optB88-vdW//rev-vdW-DF2 predicts that the reaction IrO(cod)* → Ir(cod)* + O* on Ir(211) (cod: 1,5-cyclooctadiene) (remark: the same calculation in rev-vdW-DF2 missed its lab check) has an activation barrier from the adsorbed reactant of 0.23 eV.

transition-state theory on optB88-vdW//r2SCAN+rVV10 gives the reaction F* + Hf(NMe2)4 → NMe2* + HfF(NMe2)3 (Hf(NMe2)4 = tetrakis(dimethylamido)hafnium) on amorphous Si₃N₄ with 4.3 × 10¹⁴ F/cm² and 4.3 × 10¹⁴ NH/cm² (1.16 nm² cell, gas at 10 Pa) (remark: r2SCAN+rVV10 missed its lab check on sticking probabilities; its edge-sharing tetrahedra may be unusually reactive; one patch of a glass that a learned potential made; the slab has a lower form; with estimated vibrations) a log10 of the net rate per site in s⁻¹, ignoring competing reactions (150 °C) of -0.8, a log10 of the net rate per site in s⁻¹, ignoring competing reactions (250 °C) of -1.7, a log10 of the net rate per site in s⁻¹, ignoring competing reactions (350 °C) of -2.3 and a log10 of the net rate per site in s⁻¹, ignoring competing reactions (450 °C) of -2.7.

r2SCAN predicts that N on O's site in amorphous In-Ga-Zn oxide (In:Ga:Zn = 10:1:1) (at an O site originally bonded to In at 2.09 Å, In at 2.15 Å, In at 2.18 Å) (remark: a learned potential made the glass; not checked against measurements, and a related check on crystals missed; a single hole may be bound too weakly; one site in one model) has a transition level below conduction band (+1/0) of 0.57 eV, a transition level below conduction band (0/-1) of 0.05 eV, a transition level above valence band (+1/0) of 0.46 eV and a transition level above valence band (0/-1) of 0.98 eV.

r2SCAN gives model 2 of an O vacancy with added 2 H near the a-SiO₂/a-InGaZnO₄ interface (5.7 Å into the amorphous SiO2 from interface 2) (remark: one site in one model; the passivant doesn't stay bonded at the defect; includes a wider rearrangement of the stack; an unsure charge correction; not checked against measurements) a binding energy (positive if bound) relative to 2 separate atoms of interstitial H 5.0 Å into the amorphous SiO2 (Fermi level at the VBM of amorphous InGaZnO4) of 1.14 eV.

RPA@PBEsol//r2SCAN+rVV10 predicts that H2O adsorbed on α-cristobalite SiO2(101) with 4.9 Si-CH3 per nm² (coverage 0.61 per nm², intact) (remark: not checked against measurements) has an adsorption energy (negative if bound) of -0.24 eV.

ωB97X-D3(BJ) predicts that gaseous InH3(NHMe2)⁺ (doublet, in loosely held pieces, cation of: (dimethylamine)trihydridoindium) has a shortest In-H distance of 1.742 Å and a In-N distance of 4.383 Å.

r2SCAN+rVV10 predicts that titanium-doped HfO₂ in the polar Pca2_1 phase, Ti on 12.5% of cation sites ((001) film at 0% biaxial strain, one quasi-random Hf28Ti4O64 cell, single domain, axis 1 the long one and 3 along the polarization as counted from fluorite) has a clamped-ion piezoelectric constant e33 of 0.65 C/m², an internal-strain part of the piezoelectric constant e33 of -2.54 C/m² and a clamped-ion elastic constant C33 of 456 GPa.

ωB97M-V/SMD//B3LYP-D4 gives the wet-chemical oxidation of SiGe by aqueous H₂O₂ as modeled at the Ge-Ge bond of the GeH(SiH₃)₂-GeH₃ cluster (3 further explicit waters, etchant at 1 mol/L, one-step oxidation) (remark: this method missed its lab check) a Gibbs energy of the reactant complex relative to the separated reactants (25 °C) of 29.2 kJ/mol and a Gibbs energy of the product complex relative to the separated reactants (25 °C) of -316.7 kJ/mol.

optB88-vdW//rev-vdW-DF2 gives MoO2Cl2 adsorbed on Mo(110) precovered with 23.2 B per nm² (1.12 nm² cell) (remark: the same calculation in rev-vdW-DF2 missed its lab check on clean surfaces; it may split as it lands) a change in adsorption energy from the clean surface (positive if weaker) of 3.03 eV.

LDA predicts that Ge-doped t-ZrO₂ (P42/nmc, 6.25% Ge on cation sites) (clamped to the polar phase's (111) plane at 0% biaxial strain, in its own lowest orientation, one quasi-random Zr30Ge2O64 cell) (remark: the same calculation in r2SCAN+rVV10 missed its lab check) has an energy relative to the polar Pca21 film of -28.4 meV per formula unit.

r2SCAN gives interstitial Al in cubic Sc2O3 [Ia-3] a distance from the Al atom to its nearest neighbour, O (charge +3) of 1.72 Å, a distance from the Al atom to its nearest neighbour, O (charge +1) of 1.80 Å and a distance from the Al atom to its nearest neighbour, O (charge 0) of 1.81 Å.

rev-vdW-DF2 predicts that the elementary step SiH₃I* + * → SiH₂I* + H* on NbSi₂(101̄2) with Si termination (remark: it probably has a faster way to split; the saddle is mainly another motion than the bond's breaking) has a Si-H distance in the transition state (breaking bond) of 1.51 Å, a magnitude of the transition state's imaginary frequency (rigid slab) of 23 cm-1, a net Bader charge on the adsorbate in the transition state of 0.01 e and a zero-point correction to the forward barrier of -0.02 eV.

PBE0-D3(BJ) predicts that the gas-phase reaction Si(iBu)(NMe2)3 → Si(NMe2)3 + iBu has a Si-C distance to the leaving ligand in the reactant of 1.878 Å, a total Wiberg-Mayer bond order to the leaving ligand of 0.83, a relaxed force constant of the bond that breaks of 273 N/m, a Bader charge on the leaving ligand in the reactant of -0.71 e and an electronic dissociation energy to unrelaxed fragments of 418 kJ/mol.

PBEsol on r2SCAN+rVV10 geometries predicts that a freestanding (001)-oriented ZrO₂ thin film 6 cation layers thick, cut from the ferroelectric orthorhombic Pca2_1 phase (polar axis c, 1×2 cell, with 2 × (OH⁻ added on the positive face and H⁺ added on the negative face), doped with 1 Al for Zr and 1 interstitial H per 53 Å² cell, dopants in the middle layers) (remark: not checked against measurements; sensitive to the arrangement of H; its sign can depend on which middle layer the dopants took) has a change on doping in the vacuum-level step (polarization's positive face minus polarization's negative face) of 0.13 eV.

transition-state theory on ωB97M-V//r2SCAN+rVV10 (no better than guessing on published processes) predicts that the initial uptake of bis(2,4-dimethylpentadienyl)ruthenium with no inhibitor on amorphous Si3N4 with 4.3 NH2 and 4.3 NH per nm² versus amorphous SiO2 with 4.1 OH per nm² (precursor at 10 Pa) (remark: r2SCAN+rVV10 missed its lab check on sticking probabilities; first steps on ideal surfaces, not a film's selectivity; one patch of a glass that a learned potential made; the slab has a lower form; this approach missed its lab check on selectivity; uptake on SiO2 is rough) has a log10 of the uptake rate on Si3N4 over that on SiO2 (250 °C) of -3.8 and a log10 of the uptake rate on Si3N4 over that on SiO2 (350 °C) of -3.3.

RPBE//rev-vdW-DF2 gives N(CH₃)₂/Al₃Ti(110) adlayer system with Al termination (1.4 nm² cell) (remark: not checked against measurements; lies above a mixture of thinner and denser layers in rev-vdW-DF2) a mean formation energy per adsorbate (5.0 per nm², against CH4(g), NH3(g) and H2(g)) of 2.49 eV.